TiCoNiZn (space group F222) | HSE06 | highest zone-centre vibration of the computed cell: 309.2 cm⁻¹
ordered LaCN2I0.5Br0.5 (space group Pm, monoclinic) | r2SCAN | highest zone-centre vibration of the computed cell: 2031 cm⁻¹ | energy of mixing from LaCN2Br and LaCN2I in the P21/m structure: 5.716 meV/atom
CaPbCdO2I2 (space group Cm, monoclinic) | r2SCAN | highest zone-centre vibration of the computed cell: 471.8 cm⁻¹
LiCuGa2Se3S (space group Cm) | HSE06 | highest zone-centre vibration of the computed cell: 401.8 cm⁻¹ | energy of mixing from LiCuGa2Se4 and LiCuGa2S4 in the I-42m structure: 3.421 meV/atom
CdZn3Te3Se (space group Pmm2) | r2SCAN | highest zone-centre vibration of the computed cell: 193.3 cm⁻¹ | energy of mixing from CdZn3Se4 and CdZn3Te4 in the Pmm2 structure: 20.41 meV/atom
ZrTe (space group P4/nmm, tetragonal) | SevenNet-l3i5 (machine-learned potential) | highest zone-centre vibration of the computed cell: 155.6 cm⁻¹
AgHg2InSe2S2 (space group Fmm2, orthorhombic) | r2SCAN | highest zone-centre vibration of the computed cell: 290.0 cm⁻¹ | energy of mixing from AgHg2InS4 and AgHg2InSe4 in the I-42m structure: 3.838 meV/atom
Nb2Ta (space group C2/m, monoclinic) | SevenNet-l3i5 (machine-learned potential) | highest zone-centre vibration of the computed cell: 201.9 cm⁻¹